Calculated properties

formula & space group & system & method & remark & result \\
\hline
gas-phase reaction of MoO2F2 with (CH3)2NNH2 giving MoO2(CH3N(CH3)NH)F and HF & - & - & ωB97X-D3(BJ) & - & bond length r(Mo–F) (reactant 1, reacting bond) 1.84 angstrom; Mayer bond order of the reacting Mo-F bond in the first reactant 0.82; Hirshfeld charge of Mo in the first reactant 1.10 e; internuclear distance of the reacting H–N bond in the second reactant 1.01 angstrom; Mayer bond order (MBO) of the reactive H–N bond in the second reactant 0.99 \\
adlayer of iPr-amd on Al-terminated NiAl(100) & - & 1.49 nm² cell, iPr-amd: N,N'-diisopropylacetamidinate & rev-vdW-DF2 & not checked against measurements; a forced packing, past saturation & adlayer energy of formation normalized per adsorbate, 2.7 adsorbates per nm², reference gases CH4, NH3 and H2 6.10 eV \\
cyclo-CH2CHCHCH2CHCHCHCH adsorbed on Rh(100) & - & - & rev-vdW-DF2 & - & ΔE_ZPE,ads -0.04 eV; q_ads (Bader) -0.24 e; ΔΦ (after minus before adsorption) at one adsorbate per 1.16 nm² -0.98 eV; maximum harmonic vibrational wavenumber of the adsorbate 3003 cm⁻¹ \\
amorphous oxide of In and Zn in the atomic ratio 1:1 & - & Zn atom (neighbours O at 2.01, 2.03 and 2.07 Å; H at 1.73 Å; nearest metal Zn at 3.06 Å; 1.73 Å from the defect) at an O vacancy holding one H (charge -1; as H on metal; the missing O was bonded to 1 In and 2 Zn; nearest metals Zn at 1.7 Å, In at 1.9 Å, Zn at 2.0 Å, Zn at 3.1 Å and Zn at 3.4 Å) & LAK on r2SCAN geometries & such values missed their lab check; a learned potential made the glass; it may ionize in a larger cell; metals trap two of the electrons, and in HSE06 such forms are almost never as stable as charge +1 & C_Q(⁶⁷Zn) 15.4 MHz; asymmetry ηQ of the quadrupole coupling tensor 0.84 \\
acid–base equilibrium [Co(C6H5N3)(H2O)5]³⁺ ⇌ H⁺ + [Co(C6H5N3)(OH)(H2O)4]²⁺ in aqueous medium & - & ligand, in any protonation state: benzotriazole & PBE0-D3(BJ)/SMD//B3LYP-D4 with 12 explicit outer waters & the same calculation in ωB97M-V/SMD missed its lab check; the method's mean absolute error on like measurements is 2.2 log units & pKa value at 25 °C 0.6 \\
bixbyite In2O3 & Ia-3 & Hg on In's site, on the In site with 6 O neighbours at a mean 2.19 Å, net spin 1 μB at charge 0 and 0 μB at charge -1 & DFT (r2SCAN) & this method missed its lab check & acceptor level (0/-) above Ev 1.10 eV; acceptor level (0/-) below Ec 0.57 eV \\
dimerized Si(100) (2×1) with a single Br chemisorbed on every dimer atom & - & one impact of a neutral 25 eV Xe atom, incident at 0° to the surface normal, trajectory 0.93 Å from Br (height 2.1 Å above the top) and 0.70 Å from a top-level Si, 0 K slab, snapshot at peak projectile force & r2SCAN+rVV10 on r2SCAN geometries & not checked against measurements; one trajectory, not a mean & potential energy change ΔE_pot from the resting slab and far-off projectile 9.06 eV \\
reaction RuCp2* → Ru(cyclo[CCHCHCHCH])(Cp)* + H* on Ru(10-15) precovered with 8.9 O per nm² & - & slab cell with a surface area of 1.69 nm² & RPBE//rev-vdW-DF2 & the layer rearranges into a higher form than its reference, and a lower one may exist; an adsorbate's ring lies on the surface, and has nearly left its metal; the layer has a lower arrangement that the search missed; the search may have missed a lower arrangement of the layer; the reactant is unbound in this method, so this means little & forward activation barrier from the adsorbed reactant 0.90 eV \\
OH-covered a-HfO2 with 6.7 OH sites per nm² & - & reaction O-H* + HfCp(NMe2)3 → O-Hf(C5H5)(NMe2)2* + HNMe2 (first ligand exchange), A_cell = 1.19 nm² & HSE06-D3(BJ)//r2SCAN+rVV10 & r2SCAN+rVV10 missed its lab check on barriers; no saddle was found; one patch of a glass that a learned potential made; the barrier from the intact adsorbed state is unknown & overall barrier for reaction and desorption, taken as the largest uphill energy difference from any earlier to any later state 0.46 eV \\
1L Al2SeTe2 (α-In2Se3 prototype, bottom→top Se-Al-Te-Al-Te) & - & polar form taken as the one with the 4-coordinated metal below, here a different polar stacking, AbBaC, at that form's lattice constant & DFT (LDA) & not checked against measurements; rough, as the gap is nearly or fully closed; the gap closes away from the polar form, so it's sensitive to the k-mesh & relative energy (polar phase set to zero) -6.10 meV per 5-atom cell \\
protonolysis reaction W(CH3)6(g) + CH3OH(g) → W(CH3O)(CH3)5(g) + CH4(g) & - & - & transition-state theory with Eckart tunneling on PBE0-D3(BJ)//ωB97X-D3(BJ) & the same calculation in ωB97M-V missed its lab check on rates & log10 k_HPL at 100 °C (k in cm³/molecule/s) -21.6; log10 k_HPL at 200 °C (k in cm³/molecule/s) -20.4; log10 k_HPL at 300 °C (k in cm³/molecule/s) -19.5; log10 k_HPL at 400 °C (k in cm³/molecule/s) -18.8 \\
Si–Ge bond cleavage in Si(GeH3)(OH)F-GeH3 (a cluster model of SiGe) by OH⁻ in aqueous solution & - & 3 added explicit waters, c(etchant) = 1 mol/L, along the associative path & LC-ωPBE-D3(BJ)/SMD//B3LYP-D4 & this method missed its lab check; the change with temperature is unreliable; ωB97M-V's barriers for Ge and SiGe are far above those from measured etch rates & lg(k/s⁻¹) per bond from Eyring theory at 80 °C and c(etchant) = 1 mol/L 6.5 \\
alpha-Al2O3 & R-3c & interstitial Ta, in its lowest form at each charge & DD-r2SCAN & the same atoms are lower as another defect; a doubtful state; not checked against measurements & transition level (4+/3+) above Ev 5.09 eV; rate of change with pressure of ET − EV for the (+4/+3) level 3 meV/GPa; pressure dependence of the (+4/+3) level depth below EC, d(EC − ET)/dP 47 meV/GPa \\
one H2 molecule on free-standing graphene with a divacancy whose 4 rim atoms each carry one H & - & - & transition-state theory on r2SCAN+rVV10 & not checked against measurements; rough, by a factor of ten or more; no tunnelling & per-pore rate of crossing the membrane barrier as log₁₀(r/s⁻¹), from the free gas at 25 °C and 1 bar -39.0; per-pore permeation prefactor as log₁₀(A/s⁻¹), from the free gas at 25 °C and 1 bar 4.9; per-pore rate of crossing the membrane barrier as log₁₀(r/s⁻¹), from the free gas at 400 °C and 1 bar -13.4; per-pore permeation prefactor as log₁₀(A/s⁻¹), from the free gas at 400 °C and 1 bar 6.1 \\
gaseous Ni(dmae)2 & - & name: bis(2-dimethylaminoethoxo)nickel & binary-encounter-Bethe (BEB) theory on G0W0 levels//ωB97X-D3(BJ) & not checked against measurements & total electron-impact ionization cross section at the peak 36.8 Å²; incident electron energy at maximum ionization cross section 82 eV \\
amorphous mixed oxide of indium, gallium and zinc in the atomic proportions 1:3:6 & - & Zn atom (bonded to 4 O; 3.66 Å from the defect) at an O vacancy holding one H (charge -1; as H on metal; the missing O was bonded to 1 Ga and 3 Zn; nearest metals Zn at 1.5 Å, Ga at 1.7 Å, Zn at 2.0 Å, Zn at 2.3 Å and Ga at 3.4 Å) & DFT (r2SCAN) & such values missed their lab check; a learned potential made the glass; metals trap two of the electrons, and in HSE06 such forms are almost never as stable as charge +1; the sign means little, as η is near 1 & C_Q(⁶⁷Zn) 20.9 MHz; asymmetry ηQ of the quadrupole coupling tensor 0.95 \\
Cl-terminated Si0.5Ge0.5(100)-(2×1) (one Cl per dimer atom) & - & O atom (bonded to 2 Si of the surface; O-surface Si 1.62 to 1.64 Å) of reacted O3 (split into 2 × O (on Si) and O (on Ge and Si)), adsorbed at a surface density of 0.82 × 10¹⁴ per cm² & PBEsol ΔSCF on r2SCAN+rVV10 geometries & one random arrangement of the alloy; other products may be lower & O 1s binding energy (referenced to the vacuum level of the adsorbate-free surface, calibrated to one measured line) 537.18 eV \\
aqueous conversion of [Fe(C2H7O7P2)(H2O)5]⁺ (octahedral, quintet, ligand bound by 1 phosphoryl O, protonated at alcohol O and phosphoryl O ×3) to [Fe(C2H7O7P2)(H2O)4]⁺ (octahedral, quintet, ligand bound by 2 phosphoryl O, protonated at alcohol O and phosphoryl O ×3) & - & balanced by liquid water; ligand, in any protonation state: 1-hydroxyethane-1,1-diphosphonate & PBE0-D3(BJ)/SMD//B3LYP-D4 with no outer waters & not checked against measurements & standard Gibbs free energy change at 25 °C -6.0 kJ/mol \\
an NbOI2-type monolayer of TaOCl2 & - & relaxed from a polar start & DFT (LDA) & not checked against measurements; it has no polar well & Ev vs. top-surface vacuum level -5.764 eV; CB edge position vs. top vacuum level -5.026 eV \\
aqueous cleavage of the Si-H bond of Si(OH)3-H by OH⁻ with N(CH3)4⁺ & - & 3 additional explicit water molecules, 1 M preassociated etchant, associative pathway & PBE0-D3(BJ)/SMD//B3LYP-D4 & this method missed its lab check; the change with temperature is unreliable; B3LYP-D4 and ωB97M-V disagree, so the saddle may be misplaced & base-10 logarithm of the per-bond Eyring rate in s⁻¹ at 80 °C and a pre-associated etchant concentration of 1 mol L⁻¹ 4.5 \\
amorphous oxide of Ga and Zn in the atomic ratio 2:1 & - & free of defects & LAK ΔSCF on r2SCAN geometries & such values missed their lab check; a learned potential made the glass & change in the average core-level binding-energy difference O 1s minus Zn 2p from crystalline ZnO, maximum among 8 quenched samples 0.14 eV; sample-to-sample variation (1σ) of the shift in the average O 1s minus Zn 2p binding-energy separation for 8 quenched samples 0.08 eV \\
GaF3(01-12) surface with one added formula unit of GaF3 & - & reaction GaBr2* + F* + HBr(g) → GaBr3* + HF(g) at the added Ga atom (originally bonded to 6 F), 2.01 nm² slab cell & rev-vdW-DF2//r2SCAN+rVV10 & not checked against measurements; a state may be metastable & reaction energy of the ligand's uptake -0.24 eV \\
Si3≡Si• dangling bond near the HfSiO4/Si(001) interface & - & 0.5 Å into the Si from interface 2, the lower (001) face of Si against HfSiO4, total charge 0, reaction: Si• + H2O → Si-OH + H & r2SCAN + harmonic transition-state theory & one path at one site in one model; the released atom ends up bonded, not free; an end point may not be fully relaxed; more than one step, with one saddle converged; the path dips below its end; only H's modes are counted; no tunnelling; not checked against measurements & reverse H/D kinetic isotope effect at 125 °C 3.2; reverse H/D kinetic isotope effect at 400 °C 2.0 \\
alpha-CaF2 & - & interstitial aluminum (Al_{i}) diffusion, path: the lowest for long-range travel, charge +1 & hybrid DFT (HSE06) & a rival form or path lies close; not checked against measurements & migration volume (positive if pressure raises the barrier) 3.3 Å³; strain derivative of the migration barrier for biaxial strain in the (001) plane (tensile positive), minimum over orientations -45 meV/%; dE_m/dε for in-plane biaxial strain, (001) plane (ε > 0 in tension, max. over orientations) -15 meV/%; min. dE_m/dε over orientations (uniaxial stress ∥ [110], tensile ε > 0) -92 meV/%; largest (most positive) strain coefficient of the migration energy among orientations, under uniaxial tension along [110] 69 meV/% \\